Computed values

Nb₂CoInS₂ [Pm, No. 6], (001) plane strained biaxially by -1.5% by PBE → near-Fermi-level density of states (DOS, window half-width ≈ 0.2 eV) 0.543 states/eV per atom, E_strain 5.067 meV/atom, mean biaxial stress (tension positive) -3.071 GPa